Simulation summary

- NiSi(010) without adsorbates, in the Pnma convention that takes b as the shortest axis, reaction Ru(EtCp)2 → Ru(EtCp)* + EtCp* (Ru(EtCp)2 = bis(ethylcyclopentadienyl)ruthenium), lateral cell area: 1.13 nm²: rev-vdW-DF2//r2SCAN+rVV10 (remark: r2SCAN+rVV10 missed its lab check on barriers; a higher saddle may lie on the way; crowded by its periodic images; the adsorbed molecule has a nearly broken bond; the slab has a lower form) reaction barrier from the adsorbed state 0.45 eV
- bare Mo(110), reaction InCp → C5H4In* + H* (by C-H scission; InCp = (cyclopentadienyl)indium) at a full inhibitor layer of aniline (bound by aniline → C6H6N* + ½ H2; 2.6 per nm²), 1.54 nm² cell: r2SCAN+rVV10 (remark: an unconfirmed saddle; the inhibitors move aside, over an unknown barrier) qB(reacting Mo, TS) from Bader charge analysis 0.45 e, qB(reacting C, TS) from Bader charge analysis -0.33 e, qB(reacting H, TS) from Bader charge analysis -0.11 e
- clean Cu(111) surface, reaction [C3H7O]* + Ru(EtCp)2 → EtCp* + [C3H7O]Ru(EtCp) (Ru(EtCp)2 = bis(ethylcyclopentadienyl)ruthenium) at a full inhibitor layer of isopropanol (bound by iPrOH → C3H7O* + ½ H2; 3.4 per nm²), 1.48 nm² periodic slab, gas held at 10 Pa: transition-state theory on r2SCAN+rVV10 (remark: not checked against measurements; a lower path may exist; an inhibitor lifts off the surface, over an unknown barrier; from a constrained structure, not a true saddle; includes a rearrangement of the surface; the products lie above the transition state; the top may be a constrained point on the way into the layer; with estimated vibrations) log10 of the pre-exponential factor for the reaction from the adsorbed state in s⁻¹ at 250 °C 13.9, decadic logarithm of the rate coefficient in s⁻¹ for reaction out of the adsorbed state at 250 °C -8.7
- clean W(110) surface, reaction MoO2(acac)2 → MoO(acac)2* + O* (MoO2(acac)2 = bis(acetylacetonato)dioxomolybdenum) at a full inhibitor layer of aniline (bound by aniline → C6H6N* + ½ H2; 2.7 per nm²), lateral cell area: 1.48 nm²: rev-vdW-DF2//r2SCAN+rVV10 (remark: not checked against measurements) reaction energy before product desorption, relative to the separated reactants -2.22 eV
- clean Ru(0001) surface, reaction RuO4 → RuO3* + O* at a full inhibitor layer of octylphosphonic acid (bound by OctPO3H2 → PC8H18O3* + ½ H2; 5.7 per nm²), lateral cell area: 1.57 nm²: rev-vdW-DF2//r2SCAN+rVV10 (remark: not checked against measurements; its electronic state is in doubt; the top may be a constrained point on the way into the layer) TS energy relative to separated reactants 2.22 eV, shift of the transition-state energy by the inhibitor, inhibited less uninhibited surface, each at its best site 6.76 eV
- a-WO₃ surface (4.1 OH nm⁻²) representing the native oxide of tungsten, reaction O-[C6H11]* + MoO2Cl2 → O-MoOCl2(O[C6H11])* at a full inhibitor layer of 3-hexyne (bound by hexyne + H* → C6H11*; 2.7 per nm²), less one molecule per cell,, 1.46 nm² periodic slab, gas held at 10 Pa: transition-state theory on rev-vdW-DF2//r2SCAN+rVV10 (remark: not checked against measurements; one patch of a glass that a learned potential made; with estimated vibrations) decadic logarithm of the rate coefficient in s⁻¹ for reaction out of the adsorbed state at 400 °C -3.0
- amorphous SiO2 with 4.1 OH per nm², dicarbonyl(cyclopentadienyl)(ethyl)ruthenium adsorbed on a full inhibitor layer of bis(dimethylamino)dimethylsilane (bound by SiMe2(NMe2)2 + H* → SiC4H12N* + C2H7N; 2.1 per nm²), less one molecule per cell,, 1.45 nm² cell: transition-state theory on optB88-vdW//r2SCAN+rVV10 (remark: not checked against measurements; one patch of a glass that a learned potential made; the reference layer relaxed to a lower form; the slab has a lower form; with estimated vibrations) Arrhenius activation energy of molecular desorption at 250 °C 0.91 eV, log10 of the rate constant for non-dissociative desorption in s⁻¹ at 150 °C 7.1, log10 of the rate constant for non-dissociative desorption in s⁻¹ at 250 °C 9.2, log10 of the rate constant for non-dissociative desorption in s⁻¹ at 350 °C 10.6
- clean Pt(111) surface, reaction Ru(acac)2(CO)2 → Ru(acac)(CO)2* + acac* (Ru(acac)2(CO)2 = bis(acetylacetonato)dicarbonylruthenium), lateral cell area: 1.67 nm²: rev-vdW-DF2//r2SCAN+rVV10 (remark: not checked against measurements; its electronic state is in doubt) reaction energy before product desorption, relative to the separated reactants -2.29 eV
- (0001)-oriented wurtzite ZnO with a hydroxyl-terminated surface carrying 5.6 bridged OH groups/nm², reaction O-H* + Hf(NEtMe)4 → O-Hf(NEtMe)3* + HNEtMe (Hf(NEtMe)4 = tetrakis(ethylmethylamido)hafnium), 1.08 nm² periodic slab, gas held at 10 Pa: transition-state theory on rev-vdW-DF2//r2SCAN+rVV10 (remark: this method missed its lab check on sticking probabilities; crowded by its periodic images; includes a rearrangement of the surface; other bonds change too; the polar slab has an unscreened field; with estimated vibrations) Arrhenius activation energy of the reaction from the adsorbed state at 250 °C 0.43 eV, decadic logarithm of the rate coefficient in s⁻¹ for reaction out of the adsorbed state at 250 °C 10.2
- a-MoO₃ with 4.1 OH/nm² (Mo native oxide model), bis(ethylcyclopentadienyl)ruthenium adsorbed on a full inhibitor layer of pyridine (bound by pyridine → C5H4N* + H*; 2.0 per nm²), lateral cell area: 1.46 nm²: transition-state theory on HSE06-D3(BJ)//r2SCAN+rVV10 (remark: not checked against measurements; a structure isn't fully relaxed; one patch of a glass that a learned potential made; with estimated vibrations) Arrhenius activation energy of molecular desorption at 250 °C 0.77 eV, log10 of the rate constant for non-dissociative desorption in s⁻¹ at 150 °C 9.0, log10 of the rate constant for non-dissociative desorption in s⁻¹ at 250 °C 10.8, log10 of the rate constant for non-dissociative desorption in s⁻¹ at 350 °C 12.0
- bare TiN(100), reaction C2H5S* → C2H4 + SH* at a full inhibitor layer of diethyl disulfide (bound by Et2S2 → 2 C2H5S*; 2.8 per nm²), 1.78 nm² cell: r2SCAN+rVV10 d(H–S) of the new bond in the product 1.35 angstrom
- a-Al₂O₃ with an OH site density of 7.2 sites/nm², reaction O-[C5H10F3Si]* + MoO2Cl2 → O-MoO2Cl* + [C5H10F3Si]Cl at a full inhibitor layer of (dimethylamino)dimethyl(3,3,3-trifluoropropyl)silane (bound by SiMe2(C2H4CF3)(NMe2) + H* → SiC5H10F3* + C2H7N; 1.8 per nm²), less one molecule per cell,, 1.11 nm² periodic slab, gas held at 10 Pa: transition-state theory on ωB97M-V//r2SCAN+rVV10 (remark: not checked against measurements; one patch of a glass that a learned potential made; the slab has a lower form; with estimated vibrations) log10 of the site-normalized net reaction rate in s⁻¹ at 250 °C, with competing channels neglected -2.9, log10 of the site-normalized net reaction rate in s⁻¹ at 400 °C, with competing channels neglected -2.0, log10 of the site-normalized net reaction rate in s⁻¹ at 550 °C, with competing channels neglected -1.7
- a-HfO₂ with an OH site density of 6.7 sites/nm², tetrakis(dimethylamido)molybdenum adsorbed, lateral cell area: 1.19 nm²: r2SCAN+rVV10 (remark: a structure isn't fully relaxed; one patch of a glass that a learned potential made) harmonic-limit adsorption entropy at 250 °C, 1 bar -295 J/(mol K)
- amorphous Si₃N₄ with 4.3×10¹⁴ cm⁻² NH₂ and 4.3×10¹⁴ cm⁻² NH, reaction N-H* + Ru(EtCp)2 → N-Ru(EtCp)* + EtCpH (Ru(EtCp)2 = bis(ethylcyclopentadienyl)ruthenium) at a full inhibitor layer of (3-aminopropyl)triethoxysilane (bound by APTES → SiC9H22NO3* + H*; 1.7 per nm²), less one molecule per cell,, lateral cell area: 1.16 nm²: r2SCAN+rVV10 (remark: not checked against measurements; its edge-sharing tetrahedra may be unusually reactive; one patch of a glass that a learned potential made; the slab has a lower form) reaction energy before product desorption, relative to the separated reactants 1.03 eV
- (2×1)-reconstructed Si₀.₅Ge₀.₅(100) with each dimer atom capped by one H, reaction MoCl5 → MoCl4* + Cl* (opening one of the surface's Si-Ge bonds), 1.22 nm² periodic slab, gas held at 10 Pa: transition-state theory on rev-vdW-DF2//r2SCAN+rVV10 (remark: this method missed its lab check on sticking probabilities; a higher saddle may lie on the way; its electronic state is in doubt; one random arrangement of the alloy; other bonds change too; with estimated vibrations) decadic logarithm of the rate coefficient in s⁻¹ for reaction out of the adsorbed state at 250 °C 2.9
- clean Co(0001) surface, reaction [C2H3O2]* + CoCp2 → C5H5* + [C2H3O2]Co(C5H5)* (CoCp2 = bis(cyclopentadienyl)cobalt) at a full inhibitor layer of acetic acid (bound by AcOH → C2H3O2* + ½ H2; 6.8 per nm²), 1.47 nm² periodic slab, gas held at 10 Pa: transition-state theory on r2SCAN+rVV10 (remark: not checked against measurements; a structure isn't fully relaxed; from a constrained structure, not a true saddle; with estimated vibrations) log10 of the pre-exponential factor for the reaction from the adsorbed state in s⁻¹ at 250 °C 11.2, decadic logarithm of the rate coefficient in s⁻¹ for reaction out of the adsorbed state at 250 °C -23.5
- pristine cubic TaN(100), distorted, reaction SiMe2(NMe2)2 → SiMe2(NMe2)* + NMe2* (SiMe2(NMe2)2 = bis(dimethylamino)dimethylsilane), 1.54 nm² periodic slab, gas held at 10 Pa: transition-state theory on rev-vdW-DF2//r2SCAN+rVV10 (remark: this method missed its lab check on sticking probabilities; a structure isn't fully relaxed; its electronic state is in doubt; the ideal slab's distortion is peculiar to this cell; the product can fall back, so it assumes a further step that takes 1 s) log10 of the site-normalized net reaction rate in s⁻¹ at 150 °C, with competing channels neglected 0.8, log10 of the site-normalized net reaction rate in s⁻¹ at 250 °C, with competing channels neglected 0.9, log10 of the site-normalized net reaction rate in s⁻¹ at 350 °C, with competing channels neglected -1.1, log10 of the site-normalized net reaction rate in s⁻¹ at 450 °C, with competing channels neglected -3.2
- amorphous TiO2 with 4.1 OH per nm², carrying the product of O-H* + Mo(NtBu)2(NMe2)2 → O-Mo(NtBu)2(NMe2)* + HNMe2, reaction Mo(NtBu)2(NMe2)* + H2 → MoH(NtBu)2* + HNMe2 (with further changes of bonds), 1.46 nm² cell, gas at 10 Pa: transition-state theory on r2SCAN+rVV10 (remark: not checked against measurements; one patch of a glass that a learned potential made; other bonds change too; the precursor's own reaction is doubtful) log10 k_des (k_des in s⁻¹) for the gaseous product at 250 °C 8.0, log10 of the reaction probability per surface collision at 250 °C -6.6
- amorphous Ta₂O₅ carrying chemisorbed O-MoH(C₅H₅)₂* (from MoCp2H2 + O-H*, H₂ eliminated), 4.7 OH per nm², reaction MoH(C5H5)2* + H2 → MoH2(C5H5)* + CpH, lateral cell area: 1.27 nm²: HSE06-D3(BJ)//r2SCAN+rVV10 (remark: not checked against measurements; its electronic state is in doubt; one patch of a glass that a learned potential made; the precursor's own reaction is doubtful; the slab has a lower form) ΔE_rxn (separated reactants → separated products) 2.11 eV, desorption energy E_des of the gas-phase product 1.57 eV
- AlN(0001), with NH2 on three in four of the top Al atoms and NH3 on the rest, carrying the product of N-H* + MoOCl4 → N-MoOCl3* + HCl, H2 adsorbed, 1.00 nm² cell: optB88-vdW//r2SCAN+rVV10 (remark: not checked against measurements; the polar slab has an unscreened field; the precursor's own reaction is doubtful) non-dissociative adsorption energy (negative if bound) -0.14 eV
- Cu2O(100) with 5.6 bridging OH per nm² (a model of copper's native oxide), carrying the product of O-H* + Ru(dmpd)2 → O-Ru(dmpd)* + Hdmpd, reaction Ru(dmpd)* + H2 → RuH* + Hdmpd, 1.43 nm² periodic slab, gas held at 10 Pa: transition-state theory on optB88-vdW//r2SCAN+rVV10 (remark: not checked against measurements; a bond of the adsorbed molecule is much longer than in the gas; a spin crossing wasn't calculated; the precursor's own reaction is doubtful; the reference surface relaxed to a lower form) Arrhenius activation energy of the reaction from the adsorbed state at 250 °C 0.15 eV, decadic logarithm of the rate coefficient in s⁻¹ for reaction out of the adsorbed state at 250 °C 11.9, log10 of the one-way (forward) rate per site in s⁻¹ at 250 °C, with no reverse reaction 1.4